Calculated properties

Compound & Space group & Method & Average Ir-site bond length (10 nearest neighbors) [Å] \\
\hline
ordered IrSi$_{0.25}$Ge$_{0.75}$ & Pm & r2SCAN & 2.708 \\